Cu3AuGe in #63; r2SCAN; zz component of the Au electric-field-gradient tensor in its principal axis system 9.00 ×10²¹ V/m²; gold electric field gradient (EFG) asymmetry parameter 0.92; abs(CQ) for Au 119 MHz; highest zero-field quadrupole resonance frequency of the Au nuclei 67.3 MHz
Y3Mg3RhAu2 in #189; r2SCAN; zz component of the Au electric-field-gradient tensor in its principal axis system 7.18 ×10²¹ V/m²; gold electric field gradient (EFG) asymmetry parameter 0.00; abs(CQ) for Au 95.0 MHz; highest zero-field quadrupole resonance frequency of the Au nuclei 47.5 MHz
CaAu2Ga5 in #12; r2SCAN; zz component of the Au electric-field-gradient tensor in its principal axis system 11.7 ×10²¹ V/m²; gold electric field gradient (EFG) asymmetry parameter 0.37
YHgTc2O8 in #164; r2SCAN+rVV10; zz component of the Hg electric-field-gradient tensor in its principal axis system -1.75 ×10²¹ V/m²; mercury electric field gradient (EFG) asymmetry parameter 0.00; abs(CQ) for Hg 16.3 MHz; highest zero-field quadrupole resonance frequency of the Hg nuclei 8.17 MHz
HgTl2S in #160; r2SCAN+rVV10; zz component of the Hg electric-field-gradient tensor in its principal axis system -4.49 ×10²¹ V/m²; mercury electric field gradient (EFG) asymmetry parameter 0.00; abs(CQ) for Hg 42.0 MHz; highest zero-field quadrupole resonance frequency of the Hg nuclei 21.0 MHz
BaPtAgSn2 in #129; r2SCAN; zz component of the Ag electric-field-gradient tensor in its principal axis system 0.05 ×10²¹ V/m²; silver electric field gradient (EFG) asymmetry parameter 0.00
CsAuI6 in #2; r2SCAN+rVV10; zz component of the Au electric-field-gradient tensor in its principal axis system 12.6 ×10²¹ V/m²; gold electric field gradient (EFG) asymmetry parameter 0.60
Ba2Ca2Rh in C2/m; r2SCAN+rVV10; zz component of the Rh electric-field-gradient tensor in its principal axis system -4.22 ×10²¹ V/m²; rhodium electric field gradient (EFG) asymmetry parameter 0.53
C18H16AuCl2N2P in #2; r2SCAN+rVV10; zz component of the Au electric-field-gradient tensor in its principal axis system -57.1 ×10²¹ V/m²; gold electric field gradient (EFG) asymmetry parameter 0.13; abs(CQ) for Au 755 MHz; highest zero-field quadrupole resonance frequency of the Au nuclei 378 MHz
LuOs2Al10 in #63; r2SCAN; zz component of the Os electric-field-gradient tensor in its principal axis system -4.97 ×10²¹ V/m²; osmium electric field gradient (EFG) asymmetry parameter 0.70
Ba4CaAg in #123; r2SCAN; zz component of the Ca electric-field-gradient tensor in its principal axis system -0.95 ×10²¹ V/m²; calcium electric field gradient (EFG) asymmetry parameter 0.00; abs(CQ) for Ca 0.939 MHz; highest zero-field quadrupole resonance frequency of the Ca nuclei 0.201 MHz; zz component of the Ag electric-field-gradient tensor in its principal axis system 1.17 ×10²¹ V/m²; silver electric field gradient (EFG) asymmetry parameter 0.00
Nd4MgIr in #216; r2SCAN; zz component of the Ir electric-field-gradient tensor in its principal axis system 26.6 ×10²¹ V/m²; iridium electric field gradient (EFG) asymmetry parameter 0.00; abs(CQ) for Ir 525 MHz; highest zero-field quadrupole resonance frequency of the Ir nuclei 263 MHz
Mg2Ir in #140; r2SCAN; zz component of the Ir electric-field-gradient tensor in its principal axis system -46.7 ×10²¹ V/m²; iridium electric field gradient (EFG) asymmetry parameter 0.00
Hf2Nb2Au in #139; r2SCAN; zz component of the Au electric-field-gradient tensor in its principal axis system -22.4 ×10²¹ V/m²; gold electric field gradient (EFG) asymmetry parameter 0.00; abs(CQ) for Au 297 MHz; highest zero-field quadrupole resonance frequency of the Au nuclei 148 MHz
HfNiPtZn in #119; r2SCAN; zz component of the Pt electric-field-gradient tensor in its principal axis system -13.5 ×10²¹ V/m²; platinum electric field gradient (EFG) asymmetry parameter 0.00
Co2PaOsO8 in #65; r2SCAN+U; zz component of the Os electric-field-gradient tensor in its principal axis system 6.74 ×10²¹ V/m²; osmium electric field gradient (EFG) asymmetry parameter 0.31
Rh2IrZn in #8; r2SCAN; zz component of the Ir electric-field-gradient tensor in its principal axis system -6.27 ×10²¹ V/m²; iridium electric field gradient (EFG) asymmetry parameter 0.52; abs(CQ) for Ir 124 MHz; highest zero-field quadrupole resonance frequency of the Ir nuclei 64.6 MHz
LaRhPt in Imma; r2SCAN; zz component of the Pt electric-field-gradient tensor in its principal axis system -27.6 ×10²¹ V/m²; platinum electric field gradient (EFG) asymmetry parameter 0.06
BaYAuSe3 in #62; r2SCAN+rVV10; zz component of the Au electric-field-gradient tensor in its principal axis system 7.32 ×10²¹ V/m²; gold electric field gradient (EFG) asymmetry parameter 0.18; abs(CQ) for Au 96.8 MHz; highest zero-field quadrupole resonance frequency of the Au nuclei 48.7 MHz
Hg3Te2Br2 in I213; r2SCAN+rVV10; zz component of the Hg electric-field-gradient tensor in its principal axis system -49.4 ×10²¹ V/m²; mercury electric field gradient (EFG) asymmetry parameter 0.23; abs(CQ) for Hg 462 MHz; highest zero-field quadrupole resonance frequency of the Hg nuclei 233 MHz
La6ZnGa in #139; r2SCAN; zz component of the Zn electric-field-gradient tensor in its principal axis system -2.64 ×10²¹ V/m²; zinc electric field gradient (EFG) asymmetry parameter 0.00; abs(CQ) for Zn 7.79 MHz; highest zero-field quadrupole resonance frequency of the Zn nuclei 2.34 MHz
Cs2Hg2NpSe5 in P2/c; r2SCAN+rVV10; zz component of the Hg electric-field-gradient tensor in its principal axis system -38.3 ×10²¹ V/m²; mercury electric field gradient (EFG) asymmetry parameter 0.36
Ta2Ni2Ir in P4/mbm; r2SCAN; zz component of the Ta electric-field-gradient tensor in its principal axis system 4.63 ×10²¹ V/m²; tantalum electric field gradient (EFG) asymmetry parameter 0.96; highest zero-field quadrupole resonance frequency of the Ta nuclei 68.5 MHz
TaNbPtAu in #99; r2SCAN; zz component of the Pt electric-field-gradient tensor in its principal axis system -17.2 ×10²¹ V/m²; platinum electric field gradient (EFG) asymmetry parameter 0.00; zz component of the Au electric-field-gradient tensor in its principal axis system -6.64 ×10²¹ V/m²; gold electric field gradient (EFG) asymmetry parameter 0.00